DFT results

Task: estimate the HSE06 hybrid DFT result for a pair made of aluminum-site beryllium and aluminum-site magnesium in wurtzite AlN (charge -1, spin 1/2, about Cs symmetry, nucleus: N with 1 Be at 1.83 Å, 2 Al at 1.90 Å and 1 Mg at 2.20 Å, with the most spin).
Answer: net p spin on the atom (in its PAW sphere) 0.444 electrons